First-principles data

Formula	Method	Remark	Result
crystalline AuMo/a-ZrO2, interfacial oxygen 4.5 nm⁻²	r²SCAN	a learned potential made the glass; this method failed its lab check	eWF 4.952 eV
CuS/3C-SiC (001)	r²SCAN	-	interfacial energy γ 0.73 J m⁻²
V3Sn on GaN(10-10)	r²SCAN	-	interfacial energy γ 1.32 J m⁻²
MgGeN2 (010) on a Na2Te (110) substrate	r²SCAN+rVV10 with HSE06 band edges	-	valence band offset of MgGeN2 with respect to Na2Te -1.30 eV; conduction band offset of MgGeN2 with respect to Na2Te 0.15 eV
Cu2As on ZnO(10-10)	r²SCAN	-	interfacial energy γ 1.05 J m⁻²
PdCoO2 (01-15) grown on CaTe (100)	r²SCAN+rVV10	this method failed a lab check: work of separation	interface separation energy 1.43 J m⁻²
vertical SnS2/WS2 heterostructure of monolayers	r²SCAN+rVV10 with HSE06 band edges	-	conduction band offset of SnS2 with respect to WS2 -1.108 eV
WIr/ZnO (0001)	r²SCAN	-	interfacial energy γ 2.36 J m⁻²
YCu5 (0001) grown on FeGa3 (111)	r²SCAN+rVV10	this method failed a lab check: work of separation	interface separation energy 2.96 J m⁻²
TiNi/4H-SiC (0001)	r²SCAN	-	interfacial energy γ 1.06 J m⁻²
ZrAs on 4H-SiC(000-1)	r²SCAN	-	interfacial energy γ 2.03 J m⁻²
Nb3Si2 (100) grown on hexagonal CdSe (10-10)	r²SCAN+rVV10	-	smallest cross-interface atomic separation 2.59 Å; interface dipole (ID) -1.09 eV
amorphous-SiO2/mostly crystalline HfO2 interface with an oxide layer of Al and P in a 50:50 ratio	r²SCAN	a learned potential made the glass	Vth shift -0.025 V; extra thickness 2.970 Å; E_form per cation w.r.t. crystalline oxide -0.285 eV
RhSi/Si (110)	r²SCAN	-	interfacial energy γ 1.15 J m⁻²
Al2TiO5 (010) grown on SrZrN2 (10-14)	r²SCAN+rVV10	-	interface separation energy 1.42 J m⁻²; smallest cross-interface atomic separation 1.90 Å; interface dipole (ID) 2.71 eV
CoSi (100) grown on LaCd (100)	r²SCAN+rVV10	-	interface separation energy 3.06 J m⁻²; smallest cross-interface atomic separation 2.60 Å; contact potential difference Φ(CoSi) − Φ(LaCd) 1.76 eV